KCa3N12 [P6/mmm]
functional: r2SCAN, intrinsic part, bands filled at 300 K
spin Hall conductivity (r2SCAN): 2 ħ/e S/cm
SHC for spin along the spin-current direction (r2SCAN): 2 ħ/e S/cm

Fe4N (tetrairon nitride) [I4/mmm], (100)-oriented surface
functional: r2SCAN
surface energy per unit area: 1.84 J m-2

PbCoSiO4 [Cc]
functional: r2SCAN+U
calculated electronic band gap: 3.44 eV

Cu2MgO4 [Fd-3m]
functional: r2SCAN
formation energy: -1.27 eV/atom

Tm2NiGe6 [Cmce]
functional: r2SCAN
shear modulus μ: 73 GPa
Young's modulus (Y): 176 GPa

B3O3F3 [R-3c]
functional: r2SCAN+rVV10
ρ: 2.06 g/cm³
formation energy with respect to competing phases: 66 meV/atom
cohesive energy Ec: 6.03 eV/atom

Al2Ge2O7 [P2/m]
functional: r2SCAN
bulk elastic modulus: 214 GPa

ZnMn4N5 [I4/m], compare: mixture
functional: RPBE against the same mixture relaxed again
E_RPBE(compound) − E_RPBE(competing-phase mixture): 67 meV/atom

BaWS4 [I41/a], gap: G0W0, wavelength: 589, thickness: 500
functional: r2SCAN with independent particles and G0W0's gap, at long wavelengths
zero-frequency IPA refractive index n(0): 2.36
independent-particle birefringence Δn in the long-wavelength limit: 0.033

Ba2SrOs3Ir3B6 [F222]
functional: r2SCAN
shear modulus μ: 67 GPa
Young's modulus (Y): 176 GPa

Al2VS4 [P-3m1]
functional: HSE06
calculated Eg^dir: 1.96 eV

NaYSnTe3 [C2/m], temperature: 600, bands: hse06, carriers: holes, doping: 19
functional: AMSET without the carriers' screening of phonons (r2SCAN's bands fitted to HSE06's, with spin-orbit coupling)
AMSET-calculated hole mobility μh at 600 K: 84 cm²/(V s)
second-best-axis μp at 600 K computed with AMSET: 65 cm²/(V s)
POP share of the total hole scattering rate at 600 K (pure crystal): 96 %
hole POP scattering rate at 600 K (undoped crystal): 145.9 per ps
hole drift mobility μ computed using AMSET at a carrier density of 10¹⁹ cm⁻³ and 600 K: 76 cm²/(V s)
AMSET electrical conductivity at 600 K for a hole concentration of 10¹⁹ cm⁻³: 122 S/cm

Hf2ZrO [Cc]
functional: r2SCAN
bulk elastic modulus: 152 GPa

ZnGeTe2 [I-42d]
functional: r2SCANh
clamped-ion dielectric permittivity ε(∞): 10.22
frequency of the lowest Γ-point optical mode: 18 cm^-1
highest zone-centre vibrational frequency including the LO shift: 184 cm^-1

delta-hafnium nitride
functional: isotropic Eliashberg theory in r2SCAN
isotropic Eliashberg Tc: 13.1 K
expt.: superconducting temperature 6.2 K

BaSr5Zn6(CN2)12 [C222]
functional: HSEsol
formation energy: -0.47 eV/atom